Q: What does r²SCAN+D3(BJ) give for monoclinic TeSe3O8 in Pm (+1% uniaxial strain along [010])?
A: The median optical excitation energy is 7.056 eV, the energy difference ΔE with respect to the unstrained lattice is 0.463 meV per atom and the uniaxial stress (+ tensile, − compressive) is 1.312 GPa.

Task: estimate the hybrid DFT (HSE06) result for orthorhombic Al3BN4 in Imm2.
Answer: calculated E_gap 4.28 eV

Q: What does DD-PBE0 give for monoclinic Cs2Rb2AgAuP2 in C2 (+1.2% shear strain between [010] and [100])?
A: The calculated E_g (direct) is 1.779 eV.

Task: estimate the DFT (r2SCAN) result for a 2D sheet of InSiTe3 (-3% biaxial strain in its plane).
Answer: energy difference ΔE with respect to the unstrained lattice 19.65 meV per atom and mean normal membrane stress (tension positive) -2.540 N/m